First-principles data

NaCr2Cl6 (C2/m) / r2SCAN+U / atomic volume: 23.2 Å^3/atom
In4ScCaO8 (R3m) / r²SCAN / absorption cross section per unit volume of a small sphere in water from 400 to 700 nm: 5.1 μm²/μm³ / absorption cross section per unit volume of a small sphere in water from 700 to 1350 nm: 11 μm²/μm³